First-principles data

## MnCa2O4 (010) surface (Pbam), 4.6 Å film
GGA-PBEsol results
surface energy: 1.66 J/m2

## Pt2Sn2SSe7 (Cm), ultrathin sheet, 2 layers
DFT-LDA results
mean electron mass: 0.69 m_e

## VNbTi (110) surface (P4/nmm), 6.7 Å film
r²SCAN+rVV10 results
density of states within about 0.2 eV of the Fermi level: 1.430 states/eV per atom

## ZrHf2S4Te2 (P3m1), neutral Va_Zr defect, 36-atom cell
r²SCAN+D3(BJ) results
mean outward shift of the defect site's first shell of neighbours: -0.054 Å
largest shift of a host atom: 0.395 Å

## ReAcMgO6 (11-20) surface (P312), 5.2 Å film
HSEsol results
remark: doubtful: it includes the strain energy of another functional's geometry
surface energy: 0.76 J/m2

## SnZnBa (11-20) surface (P6_3/mmc), 4.6 Å film
GGA-PBEsol results
surface energy: 0.71 J/m2

## Ag5Ga4 (I4/mmm), (110) surface, 14.0 Å film
HSE results
remark: doubtful
density of states within about 0.2 eV of the Fermi level: 0.270 states/eV per atom

## Ti2MoGe2 (P4/mbm)
DFT-LDA results
remark: doubtful: it includes the strain energy of another functional's geometry
energy of formation: -0.61 eV/atom

## TaP (I4_1md), neutral N_i defect, 36-atom cell, P-rich
r²SCAN results
defect formation energy: 1.59 eV

## AuPd5 (010) surface (Cmmm), 11.7 Å film
WC results
density of states within about 0.2 eV of the Fermi level: 1.760 states/eV per atom

## Al3In3As4Sb2 (Cm), neutral Sb_In defect (next to 3 As and 1 Sb), 36-atom cell
HSE results
calculated widest gap near the Fermi level: 0.397 eV
calculated gap between filled and empty levels: 0.397 eV

## InRu4Sc5 (101) surface (P4/mmm), 6.3 Å film
vdW-DF2 results
remark: doubtful: it includes the strain energy of another functional's geometry
surface energy: 1.69 J/m2

## Ni2Co (C2/c)
HSE results
remark: doubtful: it includes the strain energy of another functional's geometry
energy of formation: -0.11 eV/atom

## HfSn3S4Se4 (Cm)
r²SCAN+D3(BJ) results
mean electron mass: 0.44 m_e

## Y6GeP2Se3 (P-1), neutral Va_P defect, 36-atom cell, from the pure elements
BEEF-vdW results
remark: doubtful: it includes the strain energy of another functional's geometry
defect formation energy: 4.08 eV

## MoO3 (Pnna), neutral Va_O defect (next to 1 Mo), 32-atom cell, Mo-rich
TM results
remark: doubtful: it includes the strain energy of another functional's geometry
defect formation energy: 1.27 eV

## Co3Fe2Mn2 (Imm2)
MEAM (force field) results
volume: 11.6 Å³/atom

## CuInW2O8 (P2), neutral O vacancy (site 2 of 4), 24-atom cell, from the pure elements
DFT-LDA results
remark: doubtful: it includes the strain energy of another functional's geometry
defect formation energy: 5.26 eV

## ScCuOS (P4/nmm), (100) surface, 12.6 Å film
r²SCAN results
ionization energy: 4.45 eV

## Pb3S2Se (Cm), neutral S-on-Pb antisite (site 6 of 6), 36-atom cell, from the pure elements
HSE results
remark: doubtful: it includes the strain energy of another functional's geometry
defect formation energy: 2.16 eV

## Ba2Cu2SO3 (Fmmm)
HSE results
energy of formation: -1.30 eV/atom

## Pd3Cu13 (Amm2), neutral B interstitial, 32-atom cell, Pd-rich
HSE results
remark: doubtful: it includes the strain energy of another functional's geometry
defect formation energy: 1.05 eV

## MnFe3B4 (Pmm2), Zn substituting for Fe (site 3 of 3), 1 in 12
GGA-PBEsol results
density of states within about 0.4 eV of the Fermi level: 0.732 states/eV per atom
spin polarisation near the Fermi level: -34.56 %
net spin moment of the cell: 17.27 μB
largest spin moment on one atom: 1.354 μB

## Ni3Cs2S4 (110) surface (Fmmm), 7.6 Å film
r²SCAN results
net moment: 0.15 μB/atom